Simulation summary

Gold substituting for lead (next to 4 S and 2 Se) in ordered PbS0.5Se0.5 [#99] (dopant: Au, 12.5%) was studied in rVV10, where its unit-cell edge length a equals 4.335 Å, its lattice parameter c equals 5.964 Å, its ⟨d⟩ from the doped site to its 6 NNs equals 2.990 Å and its ΔV/V (per-atom volumes) equals -3.209 %.